| Compound | System | Theory | Remark | Indium-115 isotropic HFC constant [MHz] | Anisotropic ¹¹⁵In hyperfine interaction constant b (A∥ = a + 2b) [MHz] |
|---|---|---|---|---|---|
| cubic In2O3 | complex of substitutional Ga on the In site and substitutional N on the O site, charge +2, spin 1/2, on the In site with 6 O at a mean 2.19 Å, about C1 symmetry, nucleus: In with 5 O at 2.10 to 2.17 Å, 3.04 Å from the atom with the most spin | r2SCAN on HSE06 geometries | the isotropic part lacks core polarization | -25.7 | 3.81 |